Q: What does GGA-PBEsol give for a neutral manganese monovacancy (VMn) in MnO$_{4}$Ti [P2/c] (24 atoms per supercell) (remark: not the ground state)?
A: The net spin moment of the cell is 5 μB and the largest spin moment on one atom is 2.215 μB.

Task: estimate the r²SCAN-L result for rhombohedral TiAlCl6 [R-3, #148].
Answer: density of states within about 0.4 eV of the Fermi level 0.356 states/eV per atom, spin polarisation near the Fermi level 99.86 % and largest spin moment on one atom 0.882 μB